Calculated properties

DFT-r2SCAN predicts that the (100) facet of MgCd₂O₃ (space group No. 36) (10.5 Å slab) has an E_vac − E_VBM of 6.01 eV.
DFT (LDA) predicts that the (001) facet of ScAsSe (space group No. 62) (13.6 Å slab) (remark: doubtful: it includes the strain energy of another functional's geometry) has a surface formation energy of 0.91 J/m^2.
DFT-HSE06 predicts that the (110) facet of MgScNiCu (space group No. 216) (8.8 Å slab) has a computed electronic band gap of 0.00 eV.
WC gives the (100) facet of ScAu₃ (space group No. 59) (7.2 Å slab) a vacuum work function of 4.26 eV.
DFT-HSE06 predicts that the (110) facet of Cs₂KNiF₆ (space group No. 225) (12.5 Å slab) (remark: doubtful) has an E_vac − E_CBM of 6.04 eV.
DFT-r2SCAN gives Cr incorporated on the Mn sublattice (site 1 of 2) in Mn₂FeTaO₆ (space group No. 146) (sublattice concentration 1/8) a net spin magnetic moment per cell of 17 μB and a maximum atom-resolved spin moment of 4.264 μB.
DFT-PBEsol gives a (001) surface slab of BaMgS₂ (~9 Å thick, indexed on the ordered crystal's axes, outermost Ba replaced by Ca) an average distance from each atom to its closest neighbor of 2.569 Å, a height difference Δz between the highest and lowest atoms of 6.489 Å and a nearest-neighbor distance between a substituted site and the rest of the film of 2.988 Å.
DFT-PBEsol gives Ir incorporated on the Co sublattice (8-fold site) in MnCo₃Ga₄ (space group No. 123) (sublattice concentration 1/12) a D(E) averaged from about 0.4 eV below to about 0.4 eV above EF of 0.530 states/eV per atom, a near-EF spin polarization of -5.65 %, a net spin magnetic moment per cell of 9.3 μB and a maximum atom-resolved spin moment of 2.361 μB.
r2SCAN+SOC gives the (101) facet of Ru₂PtAl₃ (space group No. 123) (11.4 Å slab) (remark: doubtful: it includes the strain energy of another functional's geometry) a surface formation energy of 2.57 J/m^2.
DFT-r2SCAN gives Ni incorporated on the Al sublattice in V₆MoAl (space group No. 38) (sublattice concentration 1/4) an a-axis length of 4.208 Å, a unit-cell parameter b of 6.042 Å, a c lattice constant of 8.523 Å, a mean distance between the dopant and its 14 nearest neighbours of 2.764 Å and a change in average atomic volume of -1.146 %.
optB86b-vdW gives CdSnCl₆ (space group No. 148) (remark: doubtful) a mh* (harmonic average over directions) of 2.099 m0.
r2SCAN+D3(BJ) predicts that the (100) surface of TiRh5 (space group Cmmm) (7.6 Å film) has a D(E) averaged from about 0.2 eV below to about 0.2 eV above EF of 1.244 states/eV per atom.